First-principles data

* Au₂Rb₂Cs₂HCl (P2/m, #10): LDA (remark: doubtful: it includes the strain energy of another functional's geometry) E_mix (ref. Cs₄Au₂HCl and Rb₄Au₂HCl, both P2/m) 3.446 meV per atom